Computed values

Within r²SCAN+rVV10, CCl6Ga4O (R3m) is found to have a directional harmonic mean hole mass ⟨1/mh*⟩⁻¹ of 1.120 mₑ. Within SevenNet-0 (machine-learned potential), Fe11Si (Cmmm) (under an applied pressure of 9 GPa) is found to have a mean atomic volume of 11 A^3/atom. LaGa2 (P6/mmm) was studied in r2SCAN (remark: without LO-TO splitting), where its highest phonon wavenumber at q = 0 (without LO–TO splitting) equals 245 1/cm. Al3As6Ga2In (R3) was studied in MS1, where its mean atomic volume equals 24 A^3/atom.